Computed values

Within r²SCAN, Ga$_2$STe$_2$ (space group Imm2) is found to have a lowest optical phonon frequency at Γ (imaginary shown as negative) of 64.79 1/cm, a one-third of the trace of the high-frequency dielectric tensor of 7.686 and an isotropically averaged refractive index n(λ → ∞) of 2.772.